DFT results

## Ta$_{35}$WN$_{18}$ in P1, (101) face
DFT (r2SCAN) results
surface energy: 2.80 J/m2

## BaTa$_{26}$W$_{20}$As$_4$ in P4/mmm
r²SCAN+rVV10 results
bulk modulus: 188 GPa

## Mg$_8$Ni$_7$ZnBi$_8$ in F$\bar{4}$3m
r²SCAN+rVV10 results
shear modulus: 38 GPa
Young's modulus: 98 GPa

## CaY$_2$Be$_2$P$_4$ON$_{10}$ in P4bm
DFT (r2SCAN) results
volume: 10.7 Å³/atom

## delta′-niobium(III) nitride in P6$_3$/mmc
DFT (r2SCAN) results
density: 8.19 g/cm³
cohesive energy: 6.74 eV/atom
states at Fermi level: 0.308 per eV per atom
experimental value: NbN (NaCl type, Fm-3m): density = 8.4 g/cm³; NbN (phase not stated): cohesive energy = 7.51 eV per atom

## NiPd in R$\bar{3}$m
DFT (r2SCAN) results
largest atomic moment: 0.95 μB
magnetisation: 0.51 T
size of the spin polarisation at Fermi level: 73 %
lead of parallel spins over the best other order: 10 meV per magnetic atom

## Ga$_{15}$PbSnSb$_{15}$ in Cm
HSEsol results
density: 5.81 g/cm³
energy above competing phases: 36 meV/atom

## Li2Mg3Ge2Se8 in Pc
hybrid DFT (HSE06) results
computed band gap: 2.75 eV

## germanium(II) selenide in P6$_3$mc
r²SCAN+rVV10 results
density: 4.10 g/cm³
energy above competing phases: 121 meV/atom
cohesive energy: 3.50 eV/atom
experimental value: GeSe (Pnma): cohesive energy = 642 kJ/mol (heats of formation); GeSe (orthorhombic, Pnma): density = 5.529 g/cm³

## NbRh$_3$Ga$_2$ in P4/nmm
DFT (r2SCAN) results
shear modulus: 82 GPa
Young's modulus: 218 GPa

## Ho$_2$Te$_4$O$_{11}$ in C2/c
DFT (r2SCAN) results
density: 6.91 g/cm³
energy above competing phases: -13 meV/atom

## potassium sulfhydrate in P2$_1$/m, (100) face
DFT (r2SCAN) results
surface energy: 0.13 J/m2

## BaZr$_2$TaC$_2$N$_2$ in R$\bar{3}$m, (0001) face
DFT (r2SCAN) results
work function: 2.55 eV

## Ti$_4$V$_2$O$_{13}$ in C2/m, (001) face
HSE06, as a correction to r²SCAN+rVV10 results
ionisation energy by HSE06: 9.80 eV
electron affinity by HSE06 at the most stable face: 6.54 eV

## Dy$_3$ThRu$_3$ in R3m
DFT (r2SCAN) results
bulk modulus: 106 GPa

## HfNiPd in P4/nmm, neutral $\mathrm{Vac_{Ni}}$
DFT (r2SCAN) results
change of the net moment by a vacancy: 0.00 μB